compound & space group & system & theory & volume [Å³/atom] \\
\hline
PoSe3 & Im-3m & +0.75% biaxial strain in the (001) plane & DFT-r2SCAN & 26 \\
trigonal Ac2SeTeF2 & P-3m1 & - & M06-SX & 25 \\
orthorhombic MoCo5 & Cmmm & - & MACE-MPA-0 (machine-learned potential) & 11 \\
monoclinic ZrTiGeSi3 & C2 & - & DFT-r2SCAN & 16 \\